Calculated properties

Compound, Symmetry, Method, E_form [eV atom⁻¹], experimental value
tetragonal Ti2PtAu, #139, DFT-r2SCAN, -0.67, -
Cu2MgO3, Pmmn, DFT-r2SCAN, -1.47, -
monoclinic BaAs2O6, #15, DFT-r2SCAN, -1.91, -
RbNiFeF6, P-6m2, DFT-r2SCAN, -2.55, -
LiFeSe4O10, Pnc2, r2SCAN+U, -1.16, -
orthorhombic Cs2ZnClF3, #62, DFT-r2SCAN, -2.60, -
orthorhombic YZnAl, #74, DFT-r2SCAN, -0.48, -
tetragonal GdNi8BeSi4, #140, DFT-r2SCAN, -0.62, -
Rb4VP2H2, I4/mmm, DFT-r2SCAN, -0.45, -
triclinic CsInSn2Te6, #1, r2SCAN+rVV10, -0.48, -
cubic CsSbXeCl6, #216, DFT-r2SCAN, -1.09, -
cubic Laves phase lanthanum dialuminide, #227, DFT-PBEsol, -0.50, formation enthalpy -0.522 eV/atom (298 K)
cubic K2AgMoF6, #225, r2SCAN+U, -2.58, -
K3Ta3O6(BO3)2, P-62m, r2SCAN+rVV10, -2.90, -
molybdomenite (lead selenite), -, DFT-r2SCAN, -1.12, "formation enthalpy -532.08 kJ/mol (single crystal, 298 K, solution calorimetry)"
trigonal CsRb2LiW2O8, #164, DFT-r2SCAN, -2.35, -